Computed values

compound & system & theory & remark & result \\
\hline
amorphous In-Ga-Zn oxide (In:Ga:Zn = 2:1:1) & O atom (bonded to 3 In at 2.07 to 2.17 Å), defect-free, quenched sample 8 & LAK on r²SCAN geometries & such values missed their lab check; a learned potential made the glass & ¹⁷O quadrupolar coupling constant C_Q 5.03 MHz \\
amorphous-phase In$_{2}$O$_{3}$ & O atom (bonded to 4 In; 3.65 Å from the defect) at interstitial H (charge -1; as H on metal; nearest metals In at 1.8 Å, In at 2.0 Å, In at 3.1 Å, In at 3.2 Å and In at 3.2 Å) & LAK on r²SCAN geometries & such values missed their lab check; a learned potential made the glass; usually not the lowest form at this charge & ¹⁷O quadrupolar coupling constant C_Q 2.35 MHz \\
amorphous In-Ga-Zn oxide (In:Ga:Zn = 3:2:1) & O atom (bonded to 2 In and 2 Ga; 2.51 Å from the defect) at an O vacancy holding one H (charge -1; as H on metal; the missing O was bonded to 2 In and 1 Ga; nearest metals Ga at 1.9 Å, In at 2.3 Å, In at 2.3 Å, In at 3.3 Å and In at 3.5 Å) & LAK on r²SCAN geometries & such values missed their lab check; a learned potential made the glass; it may ionize in a larger cell; metals trap two of the electrons, and in HSE06 such forms are almost never as stable as charge +1 & ¹⁷O quadrupolar coupling constant C_Q -1.65 MHz \\
amorphous In-Ga-Zn oxide (In:Ga:Zn = 1:2:1) & O atom (bonded to 1 In, 2 Ga and 1 Zn at 1.86 to 2.35 Å), defect-free, quenched sample 8 & r²SCAN with semicore states & such values missed their lab check; a learned potential made the glass & ¹⁷O quadrupolar coupling constant C_Q 1.97 MHz \\
amorphous indium gallium zinc oxide with an atomic ratio of In:Ga:Zn = 1:4:1 & O atom (bonded to 2 Ga and 1 Zn; 3.35 Å from the defect) at an O vacancy (charge 0; the missing O was bonded to 1 In, 2 Ga and 1 Zn; nearest metals Ga at 1.5 Å, Zn at 1.7 Å, Ga at 2.3 Å, In at 2.3 Å and Ga at 3.5 Å) & DFT (r2SCAN) & such values missed their lab check; a learned potential made the glass & ¹⁷O quadrupolar coupling constant C_Q 4.32 MHz; quadrupole asymmetry parameter η 0.75 \\
a-GaZnO (Ga:Zn = 1:5) & O atom (bonded to 4 Zn; 3.03 Å from the defect) at interstitial H (charge +1; as a hydroxyl; nearest metals Zn at 2.4 Å, Zn at 2.4 Å, Zn at 2.5 Å, Zn at 2.5 Å and Zn at 2.7 Å) & LAK on r²SCAN geometries & such values missed their lab check; a learned potential made the glass & ¹⁷O quadrupolar coupling constant C_Q 2.66 MHz \\
amorphous Ga2O3 & O atom (bonded to 3 Ga; 2.21 Å from the defect) at an O vacancy holding two H (charge +2; as one H on metal and a hydroxyl; the missing O was bonded to 3 Ga; nearest metals Ga at 1.8 Å, Ga at 1.9 Å, Ga at 2.3 Å, Ga at 3.0 Å and Ga at 3.7 Å) & LAK on r²SCAN geometries & such values missed their lab check; a learned potential made the glass; the sign means little, as η is near 1 & ¹⁷O quadrupolar coupling constant C_Q -4.44 MHz \\
amorphous indium gallium zinc oxide with an atomic ratio of In:Ga:Zn = 4:1:1 & O atom (neighbours In at 2.02 Å (which has 5 O), In at 2.03 Å (6 O), Zn at 2.09 Å (5 O); 3.99 Å from the defect) at an O vacancy (charge +2; the missing O was bonded to 4 In; nearest metals In at 2.0 Å, In at 2.6 Å, In at 2.6 Å, In at 2.7 Å and In at 3.6 Å) & LAK on r²SCAN geometries & such values missed their lab check; a learned potential made the glass; includes a lasting rearrangement of the glass; the sign means little, as η is near 1 & ¹⁷O quadrupolar coupling constant C_Q 3.50 MHz; quadrupole asymmetry parameter η 0.99 \\
amorphous In-Ga oxide (In:Ga = 1:2) & O atom (bonded to 3 Ga; 2.11 Å from the defect) at an O vacancy holding one H (charge +1; as H on metal; the missing O was bonded to 1 In and 2 Ga; nearest metals Ga at 1.8 Å, Ga at 1.9 Å, In at 2.1 Å, Ga at 3.0 Å and Ga at 3.3 Å) & HSE06 on r²SCAN geometries & such values missed their lab check; a learned potential made the glass & ¹⁷O quadrupolar coupling constant C_Q 4.92 MHz \\
a-GaZnO (Ga:Zn = 2:1) & O atom (bonded to 2 Ga and 1 Zn; 3.01 Å from the defect) at interstitial H (charge -1; as H on metal; nearest metals Zn at 1.6 Å, Zn at 1.7 Å, Zn at 2.8 Å, Ga at 3.0 Å and Zn at 3.1 Å) & LAK on r²SCAN geometries & such values missed their lab check; a learned potential made the glass; usually not the lowest form at this charge & ¹⁷O quadrupolar coupling constant C_Q 4.42 MHz \\
a-GaZnO (Ga:Zn = 5:1) & O atom (bonded to 2 Ga and 1 Zn at 1.84 to 2.06 Å), defect-free, quenched sample 3 & LAK on r²SCAN geometries & such values missed their lab check; a learned potential made the glass & ¹⁷O quadrupolar coupling constant C_Q 4.79 MHz \\
amorphous In-Zn oxide (In:Zn = 1:3) & O atom (bonded to 3 In; to 4 In without the defect; 2.80 Å from the defect) at an O vacancy holding one H (charge +1; as H on metal; the missing O was bonded to 2 In and 2 Zn; nearest metals Zn at 1.9 Å, Zn at 2.2 Å, In at 2.4 Å, In at 2.4 Å and Zn at 3.1 Å) & HSE06 on r²SCAN geometries & such values missed their lab check; a learned potential made the glass & ¹⁷O quadrupolar coupling constant C_Q 4.60 MHz \\